Calculated properties

1. trizinc divanadate (C2/m): GGA-PBEsol average electron effective mass 2.42 mₑ
2. U2N2Se (P-3m1): GGA-PBEsol lattice constant a 3.788 Å, lattice parameter c 6.696 Å, theoretical density 11.63 g/cm³, ⟨dNN⟩ 2.373 Å [expt.: a = 3.862, c = 6.856 Å (hexagonal La2O3 type)]
3. La4PtSeS2 (Imma), Imma order with 46% unlike pairs: PET-MAD-S 1.6 (machine-learned potential) atomic volume 26.9 Å³ per atom
4. Sc4IrCoPd2 (R-3m): MACE-MPA-0 (machine-learned potential) (remark: without LO-TO splitting) top zone-centre optical mode 233 1/cm